* MoO2(CH3)Br adsorbed on Mo(110): rev-vdW-DF2 Mo-C bond length within the adsorbate 2.17 Å, longest C-H bond length within the adsorbate 1.15 Å, longest Mo-O bond length within the adsorbate 2.24 Å